Computed values

According to transition-state theory on rev-vdW-DF2//r2SCAN+rVV10, the reaction O-H* + InMe2(dmp) → O-InMe(dmp)* + CH4 (first ligand exchange; dmp = 3-dimethylaminopropyl) on α-cristobalite SiO2(101) at a hydroxyl coverage of 4.9 nm⁻² (one OH per silanol Si) (calculated in a cell of 1.63 square nanometers) (remark: r2SCAN+rVV10 missed its lab check on barriers) has a base-10 logarithm of the forward reaction rate constant (s⁻¹) from the adsorbed complex at 100 °C of 7.3, a base-10 logarithm of the forward reaction rate constant (s⁻¹) from the adsorbed complex at 200 °C of 8.5, a base-10 logarithm of the forward reaction rate constant (s⁻¹) from the adsorbed complex at 300 °C of 9.4 and a base-10 logarithm of the forward reaction rate constant (s⁻¹) from the adsorbed complex at 400 °C of 10.0.